Task: estimate the MACE-MPA-0 (machine-learned potential) result for the (110) face of RuNiAl2 in No. 123 (t_film = 4.2 Å).
Answer: surface energy 1.97 J m⁻²

Q: What does PBEsol give for the (010) face of hafnium titanate in No. 7 (t_film = 5.3 Å)?
A: The surface energy is 0.68 J m⁻².

Q: What does rigid-ion Morse (force field) give for the (001) face of zinc metastannate in No. 12 (t_film = 5.8 Å)?
A: The surface energy is 1.07 J m⁻².

Task: estimate the PET-OMat-S (machine-learned potential) result for the (100) face of PtPdSi2 in No. 31 (t_film = 5.4 Å).
Answer: surface energy 1.29 J m⁻²